According to harmonic transition-state theory on rev-vdW-DF2, the reaction HCl* + O* → OH* + Cl* on Mo(111) (remark: this method missed its lab check on barriers; no saddle, as the path falls straight to the products; a reactant or product has no intact minimum) has a common logarithm of the rate constant of the back reaction in s⁻¹ per site, at 300 °C and unit coverages of -0.9.